DFT results

Cr3CoNiGeC in F-43m was studied in r2SCAN meta-GGA, where its net magnetic moment μ equals 0.2 μB per atom.
rhombohedral V12Cu3Ga4AlN4 in R3, rhombohedral was studied in r2SCAN meta-GGA, where its net magnetic moment μ equals 0.0 μB per atom.
monoclinic AgZn3ScSe5 in Pm, monoclinic was studied in r²SCAN+rVV10 (remark: the magnetic order is undecided), where its net magnetic moment μ equals 0.0 μB per atom.
hexagonal LiPtSn in P6_3/mmc, hexagonal was studied in r2SCAN meta-GGA, where its net magnetic moment μ equals 0.0 μB per atom.